Calculated properties

Crystal	Space group	System	Functional	Remark	Harmonic wavenumber [cm-1]
monoclinic zirconium(IV) oxide	P21/c	O-site C (CO), charge +3, at a 3-fold site of O, C1 symmetry, local vibrational mode: the highest of 2	PBEsol at r²SCAN's lattice	its lab check passed, but had no case like this	1030
α-cristobalite SiO2(101) surface with 4.9 NH2/nm²	-	band of the symmetric N-H stretch of NH2 bonded to Hf and Si (one mode per cell) at the reacting site after the step N-H* + HfCl4 → N-HfCl3* + HCl, simulation cell of 1.6 nm²	rev-vdW-DF2	such values missed their lab check in r2SCAN+rVV10; one of several forms of this termination; the product may have lower forms	3256